Calculated properties

* rock-salt InAs (Fm-3m, cubic), (110) facet, 8.0 Å film: v2-sregTM D(E) averaged from about 0.2 eV below to about 0.2 eV above EF 0.360 states/eV per atom
* Cu7Al6 (R-3m, rhombohedral), (10-11) facet, 12.4 Å film: SOGGA D(E) averaged from about 0.2 eV below to about 0.2 eV above EF 0.286 states/eV per atom
* Ti4Cu2O (Fd-3m, cubic), Cd_Ti defect (6-fold site), 1 in 16: PBEsol+DMFT largest long-lived d-shell local moment in the paramagnetic state 0.449 μ_B, maximum short-time (τ = 0) d-shell moment 1.690 μ_B
* YHf2Zn6 (P6/mmm): rSCAN (remark: doubtful: the average over energy may be far from the value at the Fermi level itself, and can even change the other way) D(E) averaged from about 0.4 eV below to about 0.4 eV above EF 0.564 states/eV per atom
* BaVAsO6 (P312, trigonal), (11-20) facet, 7.5 Å film: HISS (remark: doubtful: it includes the strain energy of another functional's geometry) surface energy 0.5 J/m^2
* Ni6BSn2 (Fm-3m, cubic), (111) facet, 4.3 Å film: r2SCAN+rVV10 (remark: doubtful) D(E) averaged from about 0.2 eV below to about 0.2 eV above EF 0.722 states/eV per atom
* ScTa2Ru (Immm, orthorhombic), (010) facet, 9.0 Å film: HISS D(E) averaged from about 0.2 eV below to about 0.2 eV above EF 0.664 states/eV per atom
* Ti4Ni2P3 (Amm2, orthorhombic), vanadium atom occupying a titanium lattice site (site 1 of 3), 1 in 16: DFT-HSE06 D(E) averaged from about 0.4 eV below to about 0.4 eV above EF 0.360 states/eV per atom
* ZnPbTi4N2 (P-6m2), neutral Ti vacancy (site 1 of 2), 32-atom cell: DFT-r2SCAN D(E) averaged from about 0.4 eV below to about 0.4 eV above EF 0.568 states/eV per atom
* Si-III, Rh_Si defect, 1 in 64: DFT-r2SCAN calculated electronic gap between occupied and empty levels 0.000 eV
* Ca2VO3 (Immm, orthorhombic), neutral Vac_V defect, 36-atom cell: vdW-DF2 net spin magnetic moment per cell 1.001 μ_B, largest single-site spin moment (m_max) 2.407 μ_B
* La6CO5 (C2/m, monoclinic), (010) facet, 10.9 Å film: r2SCAN+D3(BJ)-ATM work function Φ 2.7 eV
* Cr12GaSn2 (I4/m, tetragonal): DFT (LDA) (remark: doubtful: it includes the strain energy of another functional's geometry) formation energy 0.1 eV atom⁻¹
* WMoSiGe3 (Cm, monoclinic), neutral V_Ge defect (next to 3 Ge, 3 Mo, 2 Si and 2 W), 36-atom cell, from the pure elements: DFT-r2SCAN defect formation enthalpy ΔHf 1.6 eV
* InGa5Sb6 (P2), P substituting for Sb (next to 3 Ga and 1 In), 1 in 12: DFT-r2SCAN substitution energy -0.2 eV
* Ta2CrS5Se (Cm), sheet, 2 layers: HISS D(E) averaged from about 0.2 eV below to about 0.2 eV above EF 0.214 states/eV per atom, degree of spin polarisation around EF -100 %, largest single-site spin moment (m_max) 2.821 μ_B